The point defect Hf_Zn in Zn3MgSe4 in P-43m, #215 (an ordered alloy) was studied in HSE, where its minimum Hf–Se interatomic distance in charge state +2 equals 2.52 Å, its off-centre displacement of the Hf atom at charge +2 equals 0.02 Å, its minimum Hf–Se interatomic distance in charge state +1 equals 2.58 Å and its off-centre displacement of the Hf atom at charge +1 equals 0.01 Å.